a-SnO2:H_i, mean over O sites bonded to 2 Sn | r²SCAN (remark: a learned potential made the glass; not checked against measurements) | energy relative to the average O site (charge +1) -0.55 eV
amorphous indium tin zinc oxide (In:Sn:Zn = 3:1:2 in atomic ratio) with interstitial hydrogen, mean over O sites bonded to 3 In | r²SCAN (remark: a learned potential made the glass; not checked against measurements) | energy relative to the average O site (charge +1) -0.30 eV